First-principles data

Compound	Space group	Functional	Remark	Energy of mixing ΔE_mix (reference states: TiW5Al2 and TiW5Cu2, both in space group P-4m2) [meV atom⁻¹]
TiW5AlCu	Pmm2	BEEF-vdW	doubtful: it includes the strain energy of another functional's geometry	17.04